First-principles data

Crystal  Space group  Case  Method  Result  experiment
La2OSn  P4/nmm  -  r2SCAN+rVV10  modulus of rigidity (G) 32 GPa; E 85 GPa  -
HfMoNb4  P-3m1  -  r2SCAN  magnetic moment per atom 0.00 Bohr magnetons per atom  -
copper iron diselenide  P-4m2  -  HSEsol  calculated minimum direct band gap 1.41 eV; calculated energy gap including spin-orbit interaction 1.26 eV; ρ 5.52 g/cm³; formation energy ΔE_cp relative to the most competing phases 27 meV/atom  CuFeSe2 (eskebornite, Pm-3m): density 5.35 g/cm³ (directly measured)
Tl2Sb2O(PO4)2  P-1  element: Tl  r2SCAN, harmonic  r2SCAN frequency of the lowest optical mode at Γ (negative values denote imaginary frequencies) 24 1/cm; highest optical phonon frequency at the Gamma point calculated with r2SCAN without LO/TO splitting 1106 1/cm; min. cell-doubling phonon freq. (r2SCAN, imaginary as negative) 14 1/cm; largest imaginary phonon frequency (r2SCAN, given as negative, 0 if none) 0 1/cm; upper limit of the r2SCAN phonon spectrum 1130 1/cm; average phonon frequency (r2SCAN) 391 1/cm  -
La2Sn3Zn6  P-62m  -  r2SCAN  cell volume per atom 21.9 Å3/atom  -
O5VY2  C2/c  -  r2SCAN+DMFT at 600 K with no U on the anions  photon energy at which an insulator's DMFT absorption coefficient reaches 5 μm⁻¹ 4.1 eV; α_sol (200 nm film, DMFT) 23 %; optical absorption coefficient α at λ = 633 nm (DMFT) 2.3 per μm; 633 nm optical reflectivity within DMFT 13 %  -
Li16O7  Fm-3m  -  r2SCAN  ρ 1.87 g/cm³; formation energy ΔE_cp relative to the most competing phases 56 meV/atom; energy of cohesion 3.72 eV per atom  -
aluminium monoxycarbide (211) surface  I-42d  -  r2SCAN  surface energy γ 2.16 J/m2  -
B7P7Si2  R3m  -  r2SCAN  calculated energy gap 0.56 eV  -
tetragonal bismuth(III) oxychloride  -  -  r2SCAN+rVV10  ρ 7.76 g/cm³; formation energy ΔE_cp relative to the most competing phases -121 meV/atom; energy of cohesion 3.74 eV per atom  density 7.5 g/cm³ (bismoclite)
OSc4Y  Cmcm  -  isotropic Eliashberg theory in r2SCAN  T_c (isotropic Migdal–Eliashberg) 0.6 K  -
Nd3Ni2O9Ta  P2_1/c  -  r2SCAN+U  modulus of rigidity (G) 75 GPa; E 196 GPa  -
TlCdSbS3  Pmn21  temperature: 300  HSE06  largest principal value of the lattice thermal conductivity tensor at 300 K (HSE06, phonon BTE) 0.53 W/mK; average isotopically pure lattice thermal conductivity at 300 K (BTE, HSE06) 0.42 W/mK; four-phonon scattering rate normalized to the total rate for heat-carrying phonons at 300 K (BTE at the HSE06 level) 17.9 %; Λ at κ_cum/κ_L = 0.5 (HSE06 phonon BTE, 300 K) 16.2 nm; HSE06 lattice thermal conductivity in the a direction at 300 K from the phonon BTE 0.53 W/mK; b-axis lattice thermal conductivity at 300 K (HSE06, phonon BTE) 0.32 W/mK  -
Ba4Al4SnSi3  P-6m2  -  r2SCAN+rVV10  modulus of rigidity (G) 38 GPa; E 92 GPa  -
DyMg2Rh3  P4/mmm  -  r2SCAN  ρ(300 K) for 8 nm × 8 nm wire from r2SCAN 12.6 μΩ-cm  -
Rh2Si (10-10) surface  P-62m  -  r2SCAN  work function φ 4.79 eV  -
CuGaS2  Pna21  -  r2SCAN  formation energy per atom -0.70 eV per atom  -
Al2C  R-3m  -  r2SCAN+D4  magnetic moment per atom 0.00 Bohr magnetons per atom  -
BaCu2GeTe4  Ama2  -  r2SCAN+rVV10  formation energy per atom -0.52 eV per atom  -
Si3F10  P-1  -  HSE06  magnetic moment per atom 0.00 Bohr magnetons per atom  -
S3ScSn  R-3  -  r2SCAN+rVV10, without spin-orbit coupling, averaged at 300 K, over all directions  average hole effective mass 0.95 mₑ  -
HfTaN  P3m1  spin-orbit: if heavy  Ziman's formula (on r2SCAN's electron-phonon coupling, with PBEsol's spin-orbit correction)  temperature coefficient of the phonon-limited resistivity at 300 K (r2SCAN, with any spin-orbit correction) 0.416 % per K  -
InBP2  I-42d  temperature: 300, bands: hse06, carriers: holes, doping: 19  r2SCAN's bands fitted to HSE06's (with spin-orbit coupling)  SOC-included HSE06 gap of the input bands 1.42 eV  -
Sc3O4  Fd-3m  (111) surface  PBEsol  surface energy γ 1.19 J/m2  -